Calculated properties

Compound & Case & Functional & Remark & Result \\
\hline
bare Ir(111) & surface Ir atom (bonded to 9 Ir, and to In of the adsorbate; level with the adsorbate-free surface's top heavy atom; one of 3 alike) beside reacted InCl3 (split into Cl2In (on Ir) and Cl (on Ir)), coverage 0.98 per nm² & r2SCAN ΔSCF on r2SCAN+rVV10 geometries & its lab check passed, but had no case like this; other products may be lower & Ir 4f7/2 core-level binding energy relative to EF (calibrated against one experimental peak) 60.31 eV; Ir 4f7/2 chemical shift referenced to the substrate's own Ir 4f7/2 line -0.49 eV; initial-state contribution to the substrate-referenced iridium 4f7/2 binding-energy shift -0.56 eV; final-state contribution to the Ir 4f7/2 core-level shift relative to the substrate peak 0.07 eV \\
hydroxylated (0001) surface of α-Al2O3 with a bridging OH density of 15.3 nm⁻² & Ir atom (in C10H14IrO4; bonded to 3 O, and to 3 O of the surface) of the adsorbed product of the step O-H* + Ir(acac)3 → O-Ir(acac)2* + Hacac, at a coverage of 0.73/nm² & r2SCAN ΔSCF on r2SCAN+rVV10 geometries & its lab check passed, but had no case like this; its calibration, in a metal, may not carry over; the product may have lower forms; less sure for a transition metal in a compound & Ir 4f7/2 binding energy (referenced to the vacuum level of the adsorbate-free surface, calibrated to one measured line) 66.53 eV \\
gaseous (1,3-cyclohexadiene)(methylcyclopentadienyl)iridium (Ir(MeCp)(chd)) & Ir atom (bonded to 9 C), gas phase, single molecule & r2SCAN ΔSCF on r2SCAN+rVV10 geometries & its lab check passed, but lacked some of these elements; its calibration, in a metal, may not carry over; less sure for a transition metal in a compound & Ir 4f7/2 BE (vs. E_vac, one-point calibration to experiment) 66.66 eV \\